Simulation summary

* Si5O4Se6 (I-4): HSE06's gap, shifted by Allen-Heine-Cardona theory (PBEsol) and a learned potential's expansion (of a structure that only it relaxed) computed E_g(300 K) 3.15 eV